{"formula": "Lu,Ta-codoped polar orthorhombic Hf0.5Zr0.5O2 (Pca2₁) with 6.25% Lu and 6.25% Ta on the cation sites", "case": "no applied stress, one quasirandom Hf14Zr14Lu2Ta2O64 supercell, lowest-energy route found for polarity inversion of 32 f.u., path unconstrained", "xc": "HSE06 on r2SCAN+rVV10 geometries", "calculated energy band gap (at the transition state) [eV]": 5.50}
{"formula": "parallel-stacked bilayer InSe switched from AbbA BccB to AbbA CaaC by interlayer sliding", "case": "ε_biaxial = +4%, registry given bottom first, anions in caps", "xc": "DFT (LDA)", "remark": "the same calculation in r2SCAN+rVV10 missed its lab check", "shear DW width (FK model) [nm]": 2.77}
{"formula": "(22-41) symmetric tilt grain boundary about the [1-100] axis in hcp Ti", "xc": "DFT (r2SCAN)", "remark": "this method missed its lab check", "grain boundary energy (γgb) [J m⁻²]": 0.636, "excess volume per area, ΔV/A [Å]": 0.09}
{"formula": "the product complex of the gas-phase silylation Al(CH3)2Cl + SiHCl3 → Al(SiCl3)(CH3)2 + HCl", "case": "singlet", "xc": "ωB97X-D3(BJ)", "S − S(separated reactants) at 298 K and 1 bar [J/(mol K)]": -148.8, "Hirshfeld charge of the first reactant fragment [e]": 0.07}
{"formula": "a-In–Ga–Zn–O with cation ratio In:Ga:Zn = 4:2:3", "case": "O atom (bonded to 1 In, 1 Ga and 2 Zn; 3.56 Å from the defect) at interstitial H (charge -1; as a hydroxyl; nearest metals Ga at 2.4 Å, Zn at 2.6 Å, Zn at 2.8 Å, In at 2.9 Å and Ga at 3.0 Å)", "xc": "LAK on r2SCAN geometries", "remark": "such values missed their lab check; a learned potential made the glass; metals trap two of the electrons, and in HSE06 such forms are almost never as stable as charge +1", "C_Q(¹⁷O) [MHz]": 3.17}
{"formula": "OH-terminated amorphous SiO2 (4.1 OH nm⁻²)", "case": "reaction O-H* + Ru(tmm)(CO)3 → O-Ru(CO)3(tmm·H)* (Ru(tmm)(CO)3 = tricarbonyl(trimethylenemethane)ruthenium) at a full inhibitor layer of CF3COOH (bound by CF3COOH + OH* → C2O2F3* + H2O; 3.4 per nm²), 1.45 nm² surface unit cell, gas-phase pressure of 10 Pa", "xc": "transition-state theory on optB88-vdW//r2SCAN+rVV10", "remark": "not checked against measurements; a higher saddle may lie on the way; from a constrained structure, not a true saddle; one patch of a glass that a learned potential made; the product can fall back, so it assumes a further step that takes 1 s; the slab has a lower form; with estimated vibrations", "log10 of net reaction events per site per second at 150 °C, disregarding competing reactions": -24.1, "log10 of net reaction events per site per second at 250 °C, disregarding competing reactions": -22.2, "log10 of net reaction events per site per second at 350 °C, disregarding competing reactions": -21.0}
{"formula": "the reaction Ru(C6H6)(chd)* → Ru(cyclo[CCHCHCHCHCH])(chd)* + H* on Ru(0001) precovered with 7.5 O per nm²", "case": "1.59 nm² cell, chd: 1,3-cyclohexadiene", "xc": "r2SCAN+rVV10//rev-vdW-DF2", "remark": "the same calculation in rev-vdW-DF2 missed its lab check on clean surfaces' barriers; the barrier may be too high, as the path starts above the reactants' lowest state", "activation energy from the adsorbed reactant [eV]": 1.04, "coverage-induced shift of the transition-state energy from its clean-surface value, both relative to the gas phase [eV]": 0.69}
{"formula": "OH⁻-induced splitting of the Ta–N bond in the oxidized tantalum nitride surface model TaO(OH)2-NHTaO(OH)2 under aqueous conditions", "case": "3 additional explicit water molecules, 1 M etchant, hydrolysis", "xc": "PBE0-D3(BJ)/SMD//B3LYP-D4", "remark": "this method missed its lab check; includes the metal's uptake of water; the metal may hold too few waters; forms with a further bridge, which can be much lower, were left out", "ΔG(separated reactants → reactant complex) at 25 °C [kJ/mol]": -133.0, "G(TS) − ΣG(isolated reactants) for Ta–N bond cleavage at 25 °C [kJ/mol]": -102.5, "ΔG of the product complex vs. separated reactants (25 °C) [kJ/mol]": -147.7}
{"formula": "aluminum-doped Hf0.5Zr0.5O2, antipolar orthorhombic phase (Pbca), 6.25% of cation sites doped, 1.56% of oxygen sites vacant as compensation", "case": "fully relaxed, single Hf15Zr15Al2O63 SQS", "xc": "DFT (LDA)", "remark": "not checked against measurements", "energy above the polar orthorhombic phase (Pca2_1) [meV per formula unit]": -1.6}
{"formula": "Ge(100)-(2×1), with one Cl on each dimer atom", "case": "etch step (*Ge)2(*GeCl)GeCl + H2O(g) → (*Ge)2GeCl(OH) + *GeHCl (H2O breaking the Ge-Ge dimer bond), 1.28 nm² cell", "xc": "transition-state theory on r2SCAN+rVV10", "remark": "this method missed its lab check on barriers", "log10 of the forward rate per vacant site (s⁻¹) from the gas at a reactant partial pressure of 1 Torr and 25 °C": -11.4, "log10 of the forward rate per vacant site (s⁻¹) from the gas at a reactant partial pressure of 1 Torr and 250 °C": -5.8, "log10 of the forward rate per vacant site (s⁻¹) from the gas at a reactant partial pressure of 1 Torr and 600 °C": -2.6, "log10 of the forward rate constant (s⁻¹) at 25 °C, starting from the adsorbed reactant": -7.4, "log10 of the forward rate constant (s⁻¹) at 250 °C, starting from the adsorbed reactant": 0.8, "log10 of the forward rate constant (s⁻¹) at 600 °C, starting from the adsorbed reactant": 5.1}
{"formula": "fluorinated monoclinic ZrO2(-111), with 18.0 F per nm²", "case": "reaction ZrH3* + F* → Zr vacancy + ZrH3F(g) at a top Zr atom (originally bonded to already come out onto the surface, 6.4 Å from its site, and has 6 F), in a rebuilt form of the surface, 1.33 nm² cell", "xc": "rev-vdW-DF2//r2SCAN+rVV10", "remark": "not checked against measurements; includes a rearrangement of the surface; the surface has many rebuilt forms, and lower ones may exist; the surface is metastable, as it has a lower form", "energy cost of releasing the etch product from the surface into the gas phase [eV]": 3.36}
{"formula": "TiN", "sg": "Fm-3m", "case": "S interstitial, S pushes one N aside and takes its lattice position, S2 atmosphere at 1 bar, barring compound formation", "xc": "r2SCAN+rVV10 on rescaled r2SCAN geometries", "remark": "not checked against measurements; the small cell strains the interstitial, raising its energy", "log₁₀ solubility of S (S/host atomic ratio) at 100 °C": -95.1, "log₁₀ solubility of S (S/host atomic ratio) at 400 °C": -54.7, "log₁₀ solubility of S (S/host atomic ratio) at 800 °C": -35.9}